First-principles data

Ru(0001) fully covered with fcc-site H, N atom (in C8H23N2Si; bonded to H, 2 C and Si) of reacted SiH2(NEt2)2 (turned into C8H23N2Si (with H from the slab, on Ru)), coverage 0.63 per nm²
functional: r2SCAN+rVV10
remark: other products may be lower
length of the N–H bond: 1.03 Å
length of the N–C bond: 1.50 Å
length of the N–Si bond: 1.96 Å
height h above the top non-H atom of the adsorbate-free slab: 3.2 Å

hydroxylated rutile SnO2(110), 4.7 OH_t and 4.7 OH_b per nm², N atom (in C2H8NOSn; bonded to H, 2 C and Sn; donating an H bond to O) of the adsorbed product of the step (O)2Sn(NMe2)2* + H2O → (O)2Sn(NMe2)(OH)* + HNMe2 (earlier: Sn(NMe2)4 binds at O-H and loses NMe2 as HNMe2, then the grafted group loses NMe2 as HNMe2 to another O-H), coverage 0.78 per nm²
functional: r2SCAN+rVV10
remark: one NMe2 had taken a further hydrogen beforehand, which the equation doesn't show; the product may have lower forms
length of the N–H bond: 1.03 Å
length of the N–C bond: 1.48 Å
length of the N–Sn bond: 2.23 Å
H···O distance of the donated hydrogen bond: 1.73 Å
height h above the top non-H atom of the adsorbate-free slab: 1.6 Å

bare TiSi2 (001) substrate (C54 phase), N atom (bonded to 2 H and C, and to Ti of the surface) of intact adsorbed MeNH2, coverage 0.64 per nm²
functional: r2SCAN+rVV10
remark: the thin slab distorts; the surface is metastable, as it has a lower form
length of the N–H bond: 1.02 Å
length of the N–C bond: 1.48 Å
N(adsorbate)-Ti(surface) bond distance: 2.24 Å
height h above the top non-H atom of the adsorbate-free slab: 2.3 Å

clean (110) surface of In0.5Ga0.5As, N atom (bonded to 3 H, and to Ga of the surface) of intact adsorbed NH3, coverage 0.69 per nm²
functional: r2SCAN+rVV10
remark: the alloy is an ordered stand-in
length of the N–H bond: 1.02 Å
N(adsorbate)-Ga(surface) bond distance: 2.10 Å
height h above the top non-H atom of the adsorbate-free slab: 1.0 Å